Computed values

r2SCAN gives a free-standing 2D crystal of VS2 (+2% equibiaxial in-plane strain) a net magnetic moment μ of 0.33 Bohr magnetons per atom.